We ran HSE06 on the oxygen vacancy near the interface of a HfO<sub>2</sub>/SiO<sub>2</sub> bilayer on (001)-oriented Si<sub>0.75</sub>Ge<sub>0.25</sub> strained to the lattice parameter of Si (2.2 Å into the amorphous SiO2 from interface 1, the upper (001) face of Si0.75Ge0.25 against SiO2, at a site bonded to 2 Si) (remark: one site in one model; not converged with the cell's size; this method missed its lab check) and found that its effective correlation energy U (charge +1) is 0.07 eV.
When H_i near the interface of nitrided SiO<sub>2</sub> with polar-face 4H-SiC (1.9 Å into the amorphous SiO2 from interface 1, the Si face, (0001), of 4H-SiC against nitrided SiO2, bonded to 1 N at charge +1, bonded to 1 Si at charge -1) is calculated with r²SCAN (remark: one site in one model; the same calculation in HSE06 missed its lab check), the effective correlation energy U (charge 0) is -2.67 eV.